Computed values

When O at the coincidence interface between Mo(110) and bilayer graphene (1.12 nm² per solute atom, 16:22 coincidence of surface unit cells, 6.2° in-plane rotation, strain in graphene of -0.1% and -2.6%) is calculated with rev-vdW-DF2 (remark: not checked against measurements; an idealized interface, with no sites tried inside the graphene), the ΔE_seg for the lowest-energy segregation site, bulk Mo interstitial reference (negative = attractive) is -2.99 eV.